Computed values

crystal; space group; system; method; remark; result
CoIrSi2; #4; +2.4% uniaxial strain along [001], other dimensions held; PET-OMAD-S (machine-learned potential); -; "E_strain 6.001 meV per atom; axial stress under uniaxial loading (tensile positive) 6.411 GPa"
α-quartz-type aluminum phosphate; -; -2.4% biaxial strain in the (11-20) plane; MACE-MPA-0 (machine-learned potential); -; "E_strain 3.587 meV per atom; average in-plane normal stress (+ tensile, − compressive) -1.758 GPa"
Sn2CuAu; #164; -4.5% uniaxial strain along [1-100]; DFT-PBE; doubtful; E_strain 6.655 meV per atom
Ti3CaBa2O9; #123; +0.5% biaxial strain in the (001) plane; SevenNet-0 (machine-learned potential); -; "E_strain 0.632 meV per atom; average in-plane normal stress (+ tensile, − compressive) 1.587 GPa"
SiO2; Fd-3m; +2.4% uniaxial strain along [111]; DFT-PBE; -; "E_strain 6.086 meV per atom; axial stress under uniaxial loading (tensile positive) 4.909 GPa"
BaCaTi2O6; P4mm; +2% uniaxial strain along [110]; DFT-PBE; -; "E_strain 2.436 meV per atom; axial stress under uniaxial loading (tensile positive) 2.974 GPa"
TiSiO4; C2/m; +3% uniaxial strain along [010]; PET-MAD-S 1.6+D3(BJ) (machine-learned potential); -; "E_strain 8.794 meV per atom; axial stress under uniaxial loading (tensile positive) 9.374 GPa"
HfZrGe2O8; I-4; -0.5% uniaxial strain along [110]; PET-MAD-S 1.6 (machine-learned potential); -; "E_strain 0.218 meV per atom; axial stress under uniaxial loading (tensile positive) -1.416 GPa"
B1 lithium chloride; -; -2% uniaxial strain along [111]; DFT-r2SCAN; -; "E_strain 1.872 meV per atom; axial stress under uniaxial loading (tensile positive) -1.308 GPa"
VSeTe; -; sheet, +3% uniaxial strain along a shortest lattice vector; PET-OMat-S+D3(BJ) (machine-learned potential); -; "E_strain 4.687 meV per atom; uniaxial stress (tension positive) 1.481 N/m"
silicon carbide; #156; +1.12% shear strain between [0001] and [1-100]; Vashishta (force field); -; "E_strain 0.506 meV per atom; tangential stress 1.412 GPa"
FeMnLi2O4; #3; -1.5% biaxial strain in the (001) plane, other dimensions held; PET-OMat-S (machine-learned potential); -; "E_strain 3.808 meV per atom; average in-plane normal stress (+ tensile, − compressive) -4.458 GPa"
rutile tin dioxide; #136; +1.2% shear strain between [001] and [100]; MACE-MPA-0 (machine-learned potential); -; "E_strain 0.483 meV per atom; tangential stress 1.032 GPa"
otavite (cadmium carbonate); #167; -1.5% biaxial strain in the (10-10) plane; PET-OMAD-S (machine-learned potential); -; "E_strain 2.164 meV per atom; average in-plane normal stress (+ tensile, − compressive) -2.018 GPa"
Ni3Al2Sb2; Cm; +2.4% shear strain between [001] and [010]; MACE-MPA-0 (machine-learned potential); -; "E_strain 1.741 meV per atom; tangential stress 1.431 GPa"
AlInPSb; #115; -2% uniaxial strain along [100]; SevenNet-l3i5 (machine-learned potential); -; "E_strain 2.276 meV per atom; axial stress under uniaxial loading (tensile positive) -1.304 GPa"
ZrHf2Se6; -; two-dimensional crystal, -3% biaxial strain in its plane; SevenNet-l3i5 (machine-learned potential); -; "E_strain 18.05 meV per atom; mean in-plane stress (σxx + σyy)/2 (negative in compression) -2.489 N/m"
PbS2; I4/mcm; +1% biaxial strain in the (100) plane; DFT-PBE; -; "E_strain 0.701 meV per atom; average in-plane normal stress (+ tensile, − compressive) 0.516 GPa"
2H-tungsten diselenide; #194; -4.5% biaxial strain in the (0001) plane, other dimensions held; r2SCAN+rVV10; -; "E_strain 71.47 meV per atom; average in-plane normal stress (+ tensile, − compressive) -13.50 GPa"
AgNa2I3; #164; +1.6% biaxial strain in the (0001) plane; DFT (LDA); -; "E_strain 1.771 meV per atom; average in-plane normal stress (+ tensile, − compressive) 0.625 GPa"
cubic K2SnCl6; Fm-3m; +1.5% biaxial strain in the (001) plane; PET-MAD-S 1.6 (machine-learned potential); -; "E_strain 0.777 meV per atom; average in-plane normal stress (+ tensile, − compressive) 0.307 GPa"
Cu2NiCo; #25; +1.5% uniaxial strain along [001]; PET-OMat-S (machine-learned potential); -; "E_strain 1.586 meV per atom; axial stress under uniaxial loading (tensile positive) 2.980 GPa"
CdHgSeTe; R3m; +0.5% uniaxial strain along [0001]; Stillinger-Weber (force field); -; "E_strain 0.148 meV per atom; axial stress under uniaxial loading (tensile positive) 0.308 GPa"
Mo7W; #10; +1.2% biaxial strain in the (100) plane; PET-MAD-S 1.6 (machine-learned potential); -; "E_strain 4.822 meV per atom; average in-plane normal stress (+ tensile, − compressive) 4.129 GPa"
MgSiAs2O8; #38; +2% uniaxial strain along [010], other dimensions held; DFT-PBEsol; -; "E_strain 3.420 meV per atom; axial stress under uniaxial loading (tensile positive) 5.181 GPa"
Ge2SiN4; Pm; +3% biaxial strain in the (001) plane; SevenNet-l3i5+D3(BJ) (machine-learned potential); -; "E_strain 21.34 meV per atom; average in-plane normal stress (+ tensile, − compressive) 9.460 GPa"
GeBiSb3Te7; P3m1; +1.5% biaxial strain in the (0001) plane; r2SCAN+rVV10; -; "E_strain 3.311 meV per atom; average in-plane normal stress (+ tensile, − compressive) 1.096 GPa"
InN; F-43m; +3% uniaxial strain along [110], other dimensions held; GFN1-xTB (tight binding); -; "E_strain 5.491 meV per atom; axial stress under uniaxial loading (tensile positive) 3.454 GPa"
VTiN2; #25; +2% biaxial strain in the (010) plane, other dimensions held; GFN1-xTB (tight binding); -; "E_strain 8.596 meV per atom; average in-plane normal stress (+ tensile, − compressive) 7.228 GPa"
CuAu-I ordered GaInAs2; #115; +1% uniaxial strain along [110]; DFT-PBEsol; -; "E_strain 0.418 meV per atom; axial stress under uniaxial loading (tensile positive) 0.562 GPa"
GaScN2; #166; +1% biaxial strain in the (0001) plane; DFT-PBEsol; -; "E_strain 3.235 meV per atom; average in-plane normal stress (+ tensile, − compressive) 4.967 GPa"
Sb2Te3; R-3m; +2% biaxial strain in the (0001) plane; PET-MAD-S 1.6+D3(BJ) (machine-learned potential); -; "E_strain 4.565 meV per atom; average in-plane normal stress (+ tensile, − compressive) 1.076 GPa"